Simulation summary

r2SCAN+D3(BJ)-ATM+SOC gives strontium cadmium yttrium telluride (SrCd₂YTe₄) [Imma] (ordered, space group Imma, 62% unlike pairs) an electronic DOS in a window of about ±0.4 eV centered on the Fermi energy of 0.417 states/eV per atom.
HSE06 predicts that BaSr₂CaMg₄Co₄Sn₈ [I4/mmm] has an electronic DOS in a window of about ±0.4 eV centered on the Fermi energy of 0.397 states/eV per atom.
HSE06 gives silver gold cadmium antimonide (Ag₇AuCd₂Sb) [Cm] (fixed Ag₇AuGa₂Sb cell) an electronic DOS in a window of about ±0.4 eV centered on the Fermi energy of 0.223 states/eV per atom.
r²SCAN predicts that Co5Al7 [Amm2] (+1.5% shear strain between [100] and [010]) has an electronic DOS in a window of about ±0.4 eV centered on the Fermi energy of 0.715 states/eV per atom, a spin polarization ratio near the Fermi energy of -34.10 % and a maximum atom-resolved spin moment of 1.243 μ_B.
PBEsol gives Cu₂SnSiP₄ [Ama2] (remark: doubtful: the average over energy may be far from the value at the Fermi level itself, and can even change the other way) an electronic DOS in a window of about ±0.4 eV centered on the Fermi energy of 0.335 states/eV per atom.
r²SCAN gives Sr₃Fe₂O₄F₂ [I4/mmm] an electronic DOS in a window of about ±0.4 eV centered on the Fermi energy of 0.273 states/eV per atom, a spin polarization ratio near the Fermi energy of -71.56 %, a Voigt–Reuss–Hill shear modulus of 40.51 GPa, an E_Hill of 107.0 GPa, an elastic stiffness c11 of 184.2 GPa and an elastic stiffness c12 of 84.03 GPa.
PBEsol gives lanthanum iron selenide (LaFeSe₃) [Pnma] (magnetic moments reversed on every other (110) plane) an electronic DOS in a window of about ±0.4 eV centered on the Fermi energy of 0.854 states/eV per atom, a maximum atom-resolved spin moment of 2.897 μ_B and an energy relative to the ferromagnetically initialized state of 23.63 meV per Fe atom.
rev-vdW-DF2 predicts that vanadium molybdenum tantalum selenide (VMo₂TaSe₈) [P3m1] (under uniaxial strain of +0.75% in the [112̄0] direction) has an electronic DOS in a window of about ±0.4 eV centered on the Fermi energy of 0.326 states/eV per atom, a spin polarization ratio near the Fermi energy of -10.12 %, a maximum atom-resolved spin moment of 0.864 μ_B, a strain energy of 0.495 meV per atom and a stress along the uniaxial loading direction (positive for tension) of 1.058 GPa.